Formula & Symmetry & Case & Functional & Remark & Substitution energy [eV] \\
\hline
AlB$_{2}$ (aluminium diboride) & P6/mmm & phosphorus at the boron position, 1 in 48 & HSE06 hybrid DFT & doubtful & 2.97 \\
TaFePd14 & P4/mmm & In substituting for Pd (site 4 of 5), 1 in 28 & r2SCAN meta-GGA & - & -0.65 \\
SiSe$_{2}$ (silicon(IV) selenide) & P2$_{1}$/c & rhodium at the silicon position (site 2 of 2), 1 in 8 & r2SCAN+D3(BJ) & - & 1.92 \\
BaMgSnAs$_{2}$ & Cc & potassium at the barium position, 1 in 6 & DFT (PBEsol) & - & 1.30 \\
CdAs$_{2}$ (cadmium diarsenide) & I4$_{1}$22 & gold at the arsenic position, 1 in 16 & r2SCAN meta-GGA & - & 1.35 \\
B2 NiAl & Pm-3m & Pt substituting for Al, 1 in 16 & r2SCAN meta-GGA & - & 0.69 \\
La$_{4}$Zn$_{3}$Si$_{5}$ & P-6m2 & gallium at the zinc position (site 1 of 2), 1 in 9 & optB88-vdW & doubtful: it includes the strain energy of another functional's geometry & -0.35 \\
BaB2GeO6 & R-3 & Al substituting for Ge, 1 in 7 & PET-OMat-S (machine-learned potential) & - & -2.81 \\
MgAg$_{2}$SnTe$_{4}$ & I-4 & silicon at the tin position, 1 in 5 & SCAN+rVV10 & doubtful: it includes the strain energy of another functional's geometry & 0.28 \\
tetradymite-type Sb$_{2}$SeTe$_{2}$ & - & gold at the antimony position, 1 in 14 & mBEEF & doubtful: it includes the strain energy of another functional's geometry & 0.69 \\
La$_{2}$PdCu$_{3}$Al$_{4}$ & P-4m2 & silicon at the aluminum position (site 1 of 3), 1 in 16 & r2SCAN+SOC & doubtful: it includes the strain energy of another functional's geometry & -0.22 \\
Rb$_{2}$K$_{2}$HgP$_{2}$ & R-3m & arsenic at the phosphorus position, 1 in 8 & SevenNet-0+D3(BJ) (machine-learned potential) & - & -0.19 \\